DFT results

Hg4SSe2Te (Pmm2, orthorhombic) by PBE0 (remark: doubtful) -> theoretical widest gap near the Fermi level 0.380 eV, theoretical gap between filled and empty levels 0.380 eV
Na2GeS3 (P21/c, monoclinic), As on the S site (As_S) (5-fold site), 1 in 12 by r²SCAN+D3(BJ) -> net spin moment of the cell 1 μB, largest spin moment on one atom 0.388 μB
PtAuB2 (F222, orthorhombic) by MVS (remark: doubtful) -> extinction coefficient at 589 nm 1.768
Be2Cd2SnPb3As8 (C2, monoclinic) by r2SCAN -> density of states within about 0.4 eV of the Fermi level 0.101 states/eV per atom, energy of mixing from BeCdSn2As4 and BeCdPb2As4 in the I-4 structure -1.904 meV/atom
magnetite (iron(II,III) oxide) (Fd-3m, cubic) by vdW-DF-cx -> density of states within about 0.4 eV of the Fermi level 1.153 states/eV per atom, spin polarisation near the Fermi level -23.93 %, largest spin moment on one atom 3.715 μB [measured: ordered moment = 3.82 μB (for Fe, A site, polarized neutron diffraction)]
La2Cu3GaGe4 (P-4m2, tetragonal), Pb on the Ge site (Pb_Ge) (site 1 of 3), 1 in 16 by r2SCAN -> lattice constant a 4.288 Å, lattice constant c 10.27 Å, mean distance from the doped site to its 4 nearest neighbours 2.648 Å, change in volume per atom 1.514 %
Ru3Ir2Ni(11-20) slab (P3m1, trigonal), 5.4 Å film by r2SCAN -> mean distance to the nearest neighbour 2.489 Å, distance between the film's outermost nuclei 3.896 Å, shortest distance between two atoms 2.430 Å
CeAu4ZnGa (I-4m2) by PBEsol -> longitudinal speed of sound in a polycrystal 3.473 km/s, transverse speed of sound in a polycrystal 1.515 km/s, elastic Debye temperature 193.2 K
Rh3Ga (Pmmn), (100) surface, 8.7 Å film by SOGGA (remark: doubtful: it includes the strain energy of another functional's geometry) -> surface energy 2.04 J/m²
TiIrCoSi (F-43m, cubic), Mg on the Ti site (Mg_Ti), 25% Mg by PBEsol+SOC (remark: not the ground state) -> net spin moment of the cell 5.945 μB, largest spin moment on one atom 1.186 μB, largest orbital moment on one atom, in size 0.015 μB
FeCo2Ga (P4/mmm), neutral Fe vacancy, 32-atom cell by PBEsol -> density of states within about 0.4 eV of the Fermi level 0.689 states/eV per atom, spin polarisation near the Fermi level -9.79 %, net spin moment of the cell 32.7 μB, largest spin moment on one atom 2.756 μB
MgZnGa4Se6Te2 (C2, monoclinic) by PET-OMat-S (machine-learned potential) -> bulk modulus 33 GPa